First-principles data

HSE06 on r2SCAN geometries run on a-InZnO (In:Zn = 1:5), Zn atom (bonded to 4 O; 3.51 Å from the defect) at interstitial H (charge +1; as a hydroxyl; nearest metals Zn at 2.2 Å, Zn at 2.4 Å, Zn at 2.4 Å, Zn at 2.7 Å and In at 2.7 Å) (remark: such values missed their lab check; a learned potential made the glass; includes a lasting rearrangement of the glass) finished: C_Q (e²qQ/h) of ⁶⁷Zn = 12.2 MHz
r2SCAN meta-GGA run on amorphous Ga-Zn oxide (Ga:Zn = 1:2), Zn atom (bonded to 4 O; 3.85 Å from the defect) at an O vacancy holding one H (charge +1; as H on metal; the missing O was bonded to 1 Ga and 2 Zn; nearest metals Ga at 1.8 Å, Zn at 1.9 Å, Zn at 2.6 Å, Zn at 3.4 Å and Ga at 3.4 Å) (remark: such values missed their lab check; a learned potential made the glass) finished: C_Q (e²qQ/h) of ⁶⁷Zn = 22.4 MHz, asymmetry parameter of the nuclear quadrupole interaction = 0.86